First-principles data

| Formula | System | Theory | Remark | Core-level O 1s binding-energy shift (relative to its element's mean in the defect-free film) [eV] |
|---|---|---|---|---|
| In2O3 in the amorphous phase | O atom (neighbours In at 2.14 Å (which has 6 O), In at 2.16 Å (6 O), In at 2.16 Å (6 O), In at 2.20 Å (6 O)), pristine, quenched model 5 | LAK ΔSCF on r2SCAN geometries | not checked against measurements; a learned potential made the glass | 0.42 |